hafnia, knocked-on oxygen atom, baddeleyite structure, monoclinic angle β = 99°, a < b < c, 0 K, cell size 192 atoms, knock-on atom 3-coordinated by hafnium, initial momentum tilted about 3° from [100] and 34° from one of its outward bond vectors, recoil axis offset 1.1 Å from the oxygen atom 2.8 Å ahead | r2SCAN molecular dynamics | highest kinetic energy reached by any atom except the primary knock-on atom after a recoil of 29.7 eV 5.2 eV
InGaAs2, knocked-on arsenic atom, zinc blende with CuAu ordering, recoil atom bonded to 2 Ga and 2 In, 144-atom cell, T = 0 K, recoil along [-1 0.25 0.08], 41° away from the closest nearest-neighbour bond direction, passing 1.6 Å from the Ga atom 1.9 Å ahead | r2SCAN molecular dynamics | highest kinetic energy reached by any atom except the primary knock-on atom after a recoil of 17.2 eV 2.5 eV
tungsten disulphide, knocked-on tungsten atom, 2H, struck atom bonded to 6 S, 150-atom supercell, T = 0 K, r2SCAN+rVV10 lattice, kick direction near 3° off [10-10], 65° from pointing at a bonded neighbour, straight-line path 1.4 Å from the W atom 2.8 Å in front | r2SCAN molecular dynamics | highest kinetic energy reached by any atom except the primary knock-on atom after a recoil of 6.91 eV 0.4 eV | highest kinetic energy reached by any atom except the primary knock-on atom after a recoil of 11.9 eV 1.4 eV | highest kinetic energy reached by any atom except the primary knock-on atom after a recoil of 17.2 eV 3.2 eV | highest kinetic energy reached by any atom except the primary knock-on atom after a recoil of 20.6 eV 4.4 eV | highest kinetic energy reached by any atom except the primary knock-on atom after a recoil of 24.8 eV 5.8 eV | highest kinetic energy reached by any atom except the primary knock-on atom after a recoil of 29.7 eV 7.3 eV
magnesia (No. 225), knocked-on oxygen atom, PKA coordinated by 6 Mg, 184-atom supercell, 0 K, recoil direction [0.63 1 -0.58], 40° from the direction to a bonded neighbor, impact parameter 0.9 Å with the Mg atom 3.5 Å ahead | r2SCAN molecular dynamics | highest kinetic energy reached by any atom except the primary knock-on atom after a recoil of 35.7 eV 14.1 eV | highest kinetic energy reached by any atom except the primary knock-on atom after a recoil of 42.8 eV 19.1 eV | highest kinetic energy reached by any atom except the primary knock-on atom after a recoil of 51.4 eV 23.6 eV | highest kinetic energy reached by any atom except the primary knock-on atom after a recoil of 61.6 eV 27.6 eV | highest kinetic energy reached by any atom except the primary knock-on atom after a recoil of 74 eV 30.9 eV | highest kinetic energy reached by any atom except the primary knock-on atom after a recoil of 81 eV 32.3 eV